Simulation summary

compound; system; theory; indium 5s content of the orbital containing the added electron in the rearranged negative ion [%]; carbon 2p content of the orbital containing the added electron in the rearranged negative ion [%]; indium 5p content of the orbital containing the added electron in the rearranged negative ion [%]; carbon 2s content of the orbital containing the added electron in the rearranged negative ion [%]; excess-electron MO character beyond the occupied free-atom AO shells in the rearranged anion [%]; r.m.s. radius of the captured electron's orbital in the anion after structural rearrangement [angstrom]
gaseous InCpMe; name: (cyclopentadienyl)(methyl)indium; ωB97M-V//ωB97X-D3(BJ); 34; 30; 24; 4; 4; 2.2